DFT results

| Compound | System | Method | Remark | Result |
|---|---|---|---|---|
| In-Ga-Zn oxide (amorphous, 1:1:4 metal atomic ratio) | Zn atom (bonded to 4 O at 1.89 to 2.04 Å), undefected host, quenched structure no. 1 | LAK on r²SCAN geometries | such values missed their lab check; a learned potential made the glass | quadrupole coupling C_Q of ⁶⁷Zn 37.8 MHz |
| In-Ga-Zn oxide (amorphous, 1:3:6 metal atomic ratio) | Zn atom (bonded to 4 O; 2.85 Å from the defect) at interstitial H (charge +1; as a hydroxyl; nearest metals Zn at 2.4 Å, Ga at 2.5 Å, Zn at 2.6 Å, Zn at 2.8 Å and Zn at 2.9 Å) | r2SCAN meta-GGA | such values missed their lab check; a learned potential made the glass | quadrupole coupling C_Q of ⁶⁷Zn 29.8 MHz; field-gradient asymmetry η 0.37 |
| amorphous In-Ga-Zn oxide (In:Ga:Zn = 1:1:2) | Zn atom (bonded to 4 O; to 5 O without the defect; 2.32 Å from the defect) at an O vacancy (charge +2; the missing O was bonded to 1 In and 3 Zn; nearest metals In at 2.1 Å, Zn at 2.3 Å, Zn at 2.5 Å, Zn at 2.8 Å and Ga at 3.4 Å) | HSE06 on r²SCAN geometries | such values missed their lab check; a learned potential made the glass | quadrupole coupling C_Q of ⁶⁷Zn 24.0 MHz |
| amorphous InGaZnO4 (cooled at 3 K/ps) | Zn atom (bonded to 4 O; 2.42 Å from the defect) (the lower in coupling of 2 such) at interstitial H (charge +1; as a hydroxyl; nearest metals In at 2.3 Å, Zn at 2.4 Å, Zn at 2.4 Å, Ga at 2.7 Å and In at 2.8 Å) | r2SCAN meta-GGA | such values missed their lab check; a learned potential made the glass; includes a lasting rearrangement of the glass; the sign means little, as η is near 1 | quadrupole coupling C_Q of ⁶⁷Zn -22.3 MHz; field-gradient asymmetry η 0.99 |
| In-Ga-Zn oxide (amorphous, 2:1:2 metal atomic ratio) | Zn atom (bonded to 5 O at 1.96 to 2.22 Å), undefected host, quenched structure no. 2 | HSE06 on r²SCAN geometries | such values missed their lab check; a learned potential made the glass | quadrupole coupling C_Q of ⁶⁷Zn 14.6 MHz |
| amorphous In-Zn mixed oxide with a molar In-to-Zn ratio of 1:5 | Zn atom (bonded to 4 O at 1.93 to 2.01 Å), undefected host, quenched structure no. 2 | r2SCAN meta-GGA | such values missed their lab check; a learned potential made the glass; the sign means little, as η is near 1 | quadrupole coupling C_Q of ⁶⁷Zn -14.8 MHz; field-gradient asymmetry η 0.93 |
| amorphous In-Zn mixed oxide with a molar In-to-Zn ratio of 1:3 | Zn atom (bonded to 4 O; 2.66 Å from the defect) at interstitial H (charge -1; as H on metal; nearest metals Zn at 1.7 Å, Zn at 1.7 Å, Zn at 2.6 Å, Zn at 2.6 Å and Zn at 2.7 Å) | LAK on r²SCAN geometries | such values missed their lab check; a learned potential made the glass; usually not the lowest form at this charge | quadrupole coupling C_Q of ⁶⁷Zn 14.7 MHz |
| amorphous In-Ga-Zn oxide (In:Ga:Zn = 4:1:1) | Zn atom (bonded to 4 O; 3.26 Å from the defect) at an O vacancy (charge 0; the missing O was bonded to 3 In and 1 Zn; nearest metals In at 1.7 Å, In at 2.1 Å, Zn at 2.3 Å, In at 2.4 Å and Zn at 3.3 Å) | HSE06 on r²SCAN geometries | such values missed their lab check; a learned potential made the glass; it may ionize in a larger cell; the sign means little, as η is near 1 | quadrupole coupling C_Q of ⁶⁷Zn -16.0 MHz |
| amorphous Ga-Zn mixed oxide with a molar Ga-to-Zn ratio of 1:2 | Zn atom (bonded to 3 O and 1 H; to 4 O without the defect; 1.87 Å from the defect) at an O vacancy holding two H (charge +2; as one H on metal and a hydroxyl; the missing O was bonded to 1 Ga and 3 Zn; nearest metals Ga at 1.9 Å, Zn at 1.9 Å, Zn at 2.1 Å, Zn at 2.8 Å and Zn at 3.3 Å) | r2SCAN meta-GGA | such values missed their lab check; a learned potential made the glass | quadrupole coupling C_Q of ⁶⁷Zn 41.5 MHz; field-gradient asymmetry η 0.16 |
| In-Ga-Zn oxide (amorphous, 3:1:2 metal atomic ratio) | Zn atom (bonded to 4 O; 3.75 Å from the defect) at an O vacancy (charge 0; the missing O was bonded to 2 In, 1 Ga and 1 Zn; nearest metals Ga at 1.5 Å, In at 1.9 Å, Zn at 2.0 Å, In at 2.6 Å and Ga at 3.0 Å) | r2SCAN meta-GGA | such values missed their lab check; a learned potential made the glass | quadrupole coupling C_Q of ⁶⁷Zn -13.1 MHz; field-gradient asymmetry η 0.67 |
| In-Ga-Zn oxide (amorphous, 4:2:3 metal atomic ratio) | Zn atom (bonded to 4 O; 3.21 Å from the defect) at an O vacancy holding one H (charge +1; as H on metal; the missing O was bonded to 3 In and 1 Zn; nearest metals In at 1.9 Å, Zn at 2.0 Å, In at 2.5 Å, In at 3.1 Å and Zn at 3.5 Å) | LAK on r²SCAN geometries | such values missed their lab check; a learned potential made the glass | quadrupole coupling C_Q of ⁶⁷Zn 14.6 MHz |
| In-Ga-Zn oxide (amorphous, 5:1:6 metal atomic ratio) | Zn atom (bonded to 4 O; 2.46 Å from the defect) at interstitial H (charge -1; as a hydroxyl; nearest metals Zn at 2.1 Å, In at 2.4 Å, Zn at 2.5 Å, Zn at 2.6 Å and Zn at 2.9 Å) | LAK on r²SCAN geometries | such values missed their lab check; a learned potential made the glass; the structure isn't a minimum in HSE06; it may ionize in a larger cell; metals trap two of the electrons, and in HSE06 such forms are almost never as stable as charge +1; includes a lasting rearrangement of the glass | quadrupole coupling C_Q of ⁶⁷Zn 15.6 MHz |